Computed values

a-SiO2 surface at a coverage of 4.1 F nm⁻², etch step (*O)2SiF2 + NF3(g) → (*O)SiF3 + *ONF2 (NF3 breaking the Si-O back bond), Si center, neighbors before reaction F (1.56 Å), F (1.58 Å), O (1.60 Å) and O (1.61 Å), scission of the 1.61 Å bond, 1.45 nm² cell by rev-vdW-DF2//r2SCAN+rVV10 (remark: r2SCAN+rVV10 missed its lab check on barriers; a lower path may exist; one patch of a glass that a learned potential made; one site of one small amorphous model; the surface is metastable, as it has a lower form) → E_act (adsorbed reactants → TS) 1.87 eV, ΔE‡ measured from the separated reactants 1.62 eV, backward barrier 1.83 eV, overall barrier height (largest energy of any state relative to any preceding state) 1.87 eV
Si(111):H with one H per top Si, etch step (*Si)2SiI2 + I(g) → (*Si)SiI3 + *Si• (I• breaking the Si-Si back bond; once the site has reacted with 1 HI), 1.15 nm² slab cell by rev-vdW-DF2//r2SCAN+rVV10 (remark: r2SCAN+rVV10 missed its lab check on barriers; a barrierless path may exist; a lower path may exist; its electronic state is in doubt; semilocal DFT tends to lower or remove radicals' barriers; the path was followed in a higher electronic state) → E(TS) − E(adsorbed state) 0.53 eV, barrier height for the reverse reaction 0.33 eV